Calculated properties

According to DFT-r2SCAN, V2CrNiIr2Al2 (P-4m2) has a plasma frequency ω_p of 3.11 eV, a Fermi-surface rms average of v_F of 3.10 ×10⁵ m/s, an interconnect figure of merit ρλ of 16.8 ×10⁻¹⁶ Ω m², a minimum plasma frequency of 2.89 eV, a maximum Drude plasma frequency of 3.51 eV and a resistivity × MFP along the best axis of 14.1 ×10⁻¹⁶ Ω m².
At the DFT-r2SCAN level, Sc2Rh4Pt2B (I4/mmm) shows a plasma frequency ω_p of 4.65 eV, a Fermi-surface rms average of v_F of 4.06 ×10⁵ m/s, an interconnect figure of merit ρλ of 9.78 ×10⁻¹⁶ Ω m², a minimum plasma frequency of 4.52 eV, a maximum Drude plasma frequency of 4.72 eV and a resistivity × MFP along the best axis of 9.48 ×10⁻¹⁶ Ω m².
According to DFT-r2SCAN, Ca₂Ge₃Ir (Fmmm, orthorhombic) has a plasma frequency ω_p of 3.11 eV, a Fermi-surface rms average of v_F of 3.83 ×10⁵ m/s, an interconnect figure of merit ρλ of 21.4 ×10⁻¹⁶ Ω m², a minimum plasma frequency of 1.93 eV, a maximum Drude plasma frequency of 3.65 eV and a resistivity × MFP along the best axis of 15.8 ×10⁻¹⁶ Ω m².
According to DFT-r2SCAN, Au₂Nb₃ (I4/mmm, tetragonal) has a plasma frequency ω_p of 4.22 eV, a Fermi-surface rms average of v_F of 4.27 ×10⁵ m/s, an interconnect figure of merit ρλ of 12.4 ×10⁻¹⁶ Ω m², a minimum plasma frequency of 3.53 eV, a maximum Drude plasma frequency of 4.53 eV and a resistivity × MFP along the best axis of 10.9 ×10⁻¹⁶ Ω m².
At the r2SCAN+rVV10 level, CaNi (P6₃/mmc, hexagonal) shows a plasma frequency ω_p of 3.67 eV, a Fermi-surface rms average of v_F of 4.14 ×10⁵ m/s, an interconnect figure of merit ρλ of 19.3 ×10⁻¹⁶ Ω m², a minimum plasma frequency of 3.61 eV, a maximum Drude plasma frequency of 3.70 eV and a resistivity × MFP along the best axis of 16.8 ×10⁻¹⁶ Ω m².
At the DFT-r2SCAN level, CaRuZn (Imma, orthorhombic) shows a plasma frequency ω_p of 4.18 eV, a Fermi-surface rms average of v_F of 4.78 ×10⁵ m/s, an interconnect figure of merit ρλ of 14.0 ×10⁻¹⁶ Ω m², a minimum plasma frequency of 3.50 eV, a maximum Drude plasma frequency of 5.28 eV and a resistivity × MFP along the best axis of 8.77 ×10⁻¹⁶ Ω m².
According to DFT-r2SCAN, CaGa₂Pd₂ (I4/mmm, tetragonal) has a plasma frequency ω_p of 5.01 eV, a Fermi-surface rms average of v_F of 6.46 ×10⁵ m/s, an interconnect figure of merit ρλ of 13.8 ×10⁻¹⁶ Ω m², a minimum plasma frequency of 4.84 eV, a maximum Drude plasma frequency of 5.35 eV and a resistivity × MFP along the best axis of 13.4 ×10⁻¹⁶ Ω m².
At the r2SCAN+rVV10 level, Ag₃Sn₄Te₈ (C2/m, monoclinic) shows a plasma frequency ω_p of 3.47 eV, a Fermi-surface rms average of v_F of 5.56 ×10⁵ m/s, an interconnect figure of merit ρλ of 23.9 ×10⁻¹⁶ Ω m², a minimum plasma frequency of 3.30 eV, a maximum Drude plasma frequency of 3.68 eV and a resistivity × MFP along the best axis of 22.1 ×10⁻¹⁶ Ω m².
According to DFT-r2SCAN, In₈Mg (I4/mmm, tetragonal) has a plasma frequency ω_p of 7.79 eV, a Fermi-surface rms average of v_F of 12.2 ×10⁵ m/s, an interconnect figure of merit ρλ of 10.5 ×10⁻¹⁶ Ω m², a minimum plasma frequency of 7.74 eV, a maximum Drude plasma frequency of 7.89 eV and a resistivity × MFP along the best axis of 10.2 ×10⁻¹⁶ Ω m².
According to DFT-r2SCAN, HfZr12Al3 (P4/mmm) has a plasma frequency ω_p of 2.77 eV, a Fermi-surface rms average of v_F of 2.55 ×10⁵ m/s, an interconnect figure of merit ρλ of 17.5 ×10⁻¹⁶ Ω m², a minimum plasma frequency of 2.32 eV, a maximum Drude plasma frequency of 2.97 eV and a resistivity × MFP along the best axis of 15.2 ×10⁻¹⁶ Ω m².
At the DFT-r2SCAN level, Ag₂Co₂La₇ (Imm2, orthorhombic) shows a plasma frequency ω_p of 1.96 eV, a Fermi-surface rms average of v_F of 2.09 ×10⁵ m/s, an interconnect figure of merit ρλ of 28.9 ×10⁻¹⁶ Ω m², a minimum plasma frequency of 1.44 eV, a maximum Drude plasma frequency of 2.58 eV and a resistivity × MFP along the best axis of 18.3 ×10⁻¹⁶ Ω m².
At the DFT-r2SCAN level, Y2MgCo2 (P4/mbm) shows a plasma frequency ω_p of 2.01 eV, a Fermi-surface rms average of v_F of 2.21 ×10⁵ m/s, an interconnect figure of merit ρλ of 29.1 ×10⁻¹⁶ Ω m², a minimum plasma frequency of 1.88 eV, a maximum Drude plasma frequency of 2.26 eV and a resistivity × MFP along the best axis of 23.0 ×10⁻¹⁶ Ω m².